Calculated properties

- Rb3GdSc2O6 (P6_322, no. 182): HSE06 calculated Eg 4.96 eV
- (20-1)-oriented Ac3FeAl2O9 surface (C2/m, no. 12): r2SCAN+U E_surf 1.48 J m-2
- GdIn7TeSe19 (P21), (20-1) surface: r2SCAN+rVV10 ionization energy 5.47 eV
- YTcSi3 (I4mm): r²SCAN average volume per atom 17.4 Å³/atom
- CaY2Se4 (I-42d, no. 122): HSE06 calculated Eg 2.62 eV
- triclinic CaGe2O5: HSE06 calculated Eg 4.63 eV
- SnIr8Si13S11 (P1): r²SCAN average volume per atom 16.8 Å³/atom
- Ga2S3 (I-42d): r²SCAN magnetization M 0.00 Bohr magnetons per atom
- Tm3AlO6 (P2_1/c, no. 14): r²SCAN average volume per atom 11.5 Å³/atom
- alpha-GaPO4 (P3121): a search for surface states (r2SCAN) calculated total extent of surface states into the band gap 0.52 eV, calculated intrusion of filled surface bands into the bulk gap 0.05 eV, calculated energy depth to which empty surface states extend into the bandgap 0.47 eV
- Cu2Ti3Ta2O13 (C2/c, no. 15): r2SCAN+U maximum local magnetic moment 0.60 μ_B, magnetic polarization J 0.00 T, energetic preference for ferromagnetism over the lowest-lying alternative ordering -34 meV per magnetic atom
- OsPd12Pt12Cu7 (Pm-3m, no. 221): revTPSS ρ 15.71 g/cc, N(EF) 1.19 per eV per atom
- TiNbCN (P4/mmm, no. 123): r²SCAN ρ 6.63 g/cc, energy relative to competing phases 68 meV/atom, atomisation energy per atom 7.09 eV atom⁻¹, N(EF) 0.38 per eV per atom
- PtCu (P4/mmm, no. 123): r²SCAN formation energy per atom -0.15 eV atom⁻¹
- Ru2NbGe (I4/mmm), (213) surface: r²SCAN vacuum work function 4.38 eV
- NbTe2I2 (C2/m, no. 12): optB86b-vdW ρ 6.14 g/cc, energy relative to competing phases 28 meV/atom
- MnFeB (Fmmm), (031) surface: r²SCAN vacuum work function 4.43 eV
- AuReN2 (P6_3/mmc, no. 194): PBEsol B0 281 GPa
- CuTc2O8 (P-1): r2SCAN+U+rVV10 modulus of rigidity 15 GPa, Young's modulus (Y) 38 GPa
- Rb2CoWTe2O12 (C2/m): r2SCAN+U (remark: the crystal is unstable) energy cost of O2 loss -1.31 eV per molecule
- (001)-oriented Y2IrGe6 surface (Cmce, no. 64): r²SCAN vacuum work function 4.81 eV
- Ta3W2Sn2 (I4/mmm, no. 139): r²SCAN magnetization M 0.00 Bohr magnetons per atom
- Rh4GaGeAs2 (Pm, no. 6): r2SCAN+rVV10 modulus of rigidity 78 GPa, Young's modulus (Y) 205 GPa
- Ba6Sc2Te3O18 (Immm, no. 71): r²SCAN modulus of rigidity 73 GPa, Young's modulus (Y) 182 GPa